B2C3Th3 (No. 10) was studied in r2SCAN meta-GGA, where its formation energy equals -0.54 eV per atom.
CaPRh (No. 198) was studied in r2SCAN meta-GGA, where its formation energy equals -1.16 eV per atom.
Within r2SCAN+U, HfO9V3 (No. 9) (remark: the magnetic order is undecided) is found to have a net spin moment of 0.08 μB/atom.
Al8CaCu4 (No. 139) was studied in r2SCAN meta-GGA, where its lowest principal value of ρ_e-ph at room temperature from r2SCAN with any correction for spin-orbit interaction equals 9.91 μΩ-cm.
Within HSE06 hybrid DFT, hetaerolite (Mn2O4Zn) is found to have a computed minimum direct band gap of 3.11 eV. Experiment gives Mn2O4Zn (I41/amd) a band gap of 1.7 eV (spinel, p-type).
Nb4SiTe4 (No. 55) was studied in DFT (PBEsol), where its D_calc equals 6.49 g/cm^3, its energy above the convex hull of competing phases equals -78 meV/atom and its DOS(E_F) equals 0.14 per eV per atom.
Within HSE06 hybrid DFT, Cu2GaBS4 (I-4) (temperature: 300) is found to have a lattice part of the thermal conductivity parallel to c at room temperature (Boltzmann transport theory, HSE06 hybrid DFT) of 6.15 W/m·K.
Within r2SCAN meta-GGA, MnNiAs (Pnma) is found to have a median-to-maximum ratio of the plasma frequencies along the three principal axes of 0.78, a solar absorptivity of a planar surface of 46 %, a visible light transmittance of a film 10 nm thick of 26.6 %, a −ε_1/ε_2 at 555 nm of 0.00, a reflectance R at λ = 555 nm of 49 % and a polarised reflectance contrast ΔR at 555 nm of 6 points.
Bi2MnO6Sc(100) surface (No. 14) was studied in r2SCAN meta-GGA, where its E_surf equals 0.85 J/m2.
Zn4TeSe2S (I-42m) was studied in a thermal average over PBEsol's bands (fitted to HSE06's), where its conduction-band conductivity mass m*_σ based on HSE06 band energies equals 0.151 m_0.
Within HSE06 hybrid DFT, As4Sr3 (No. 43) is found to have a computed minimum direct band gap of 1.42 eV.
Ca2MoO4 (No. 55) was studied in HSE06, of the electrons alone, at long wavelengths, where its refractive index (RI) equals 2.041 and its refractive index anisotropy (Δn) equals 0.244.
TaNb2VTe8 (P-3m1) was studied in r2SCAN meta-GGA, where its chroma equals 6, its perceptual lightness L* equals 66, its colour coordinate a* equals 3, its CIE b* equals 5, its smallest eigenvalue of the plasma frequency tensor equals 0.53 eV and its median-to-maximum ratio of the plasma frequencies along the three principal axes equals 0.98.
Within r2SCAN meta-GGA, the (110) surface of Pd2ZrIn (Fm-3m) is found to have an E_surf of 1.43 J/m2.
C6Ta5Ti (No. 12) was studied in r2SCAN meta-GGA, where its bulk modulus equals 327 GPa.
Within r2SCAN+rVV10, Pt2Te3(0001) surface (No. 166) is found to have an E_surf of 0.25 J/m2.